{"compound": "ScMn3ZnO8", "space_group": "P63mc", "method": "PBE+U", "maximum atom-resolved spin moment [Bohr magnetons]": 3.490}
{"compound": "Mn3B2HfO8", "space_group": "Pmc21", "method": "r2SCAN", "maximum atom-resolved spin moment [Bohr magnetons]": 4.580}
{"compound": "VSiO4", "space_group": "I41md", "method": "PBEsol", "maximum atom-resolved spin moment [Bohr magnetons]": 0.996}
{"compound": "K2Mn3O4", "space_group": "C2/c", "method": "r2SCAN", "maximum atom-resolved spin moment [Bohr magnetons]": 4.360}
{"compound": "Sr4Co3F14", "space_group": "P-62m", "method": "r2SCAN", "maximum atom-resolved spin moment [Bohr magnetons]": 2.740}
{"compound": "AgMnGe2O6", "space_group": "P2", "method": "r2SCAN", "maximum atom-resolved spin moment [Bohr magnetons]": 3.750}
{"compound": "ScV2F11", "space_group": "I4/mcm", "method": "PBE+U", "maximum atom-resolved spin moment [Bohr magnetons]": 1.000}
{"compound": "Ti3Co3Ge2Si", "space_group": "P-62m", "system": "biaxially strained by -1% in the (0001) plane", "method": "LDA", "maximum atom-resolved spin moment [Bohr magnetons]": 0.000}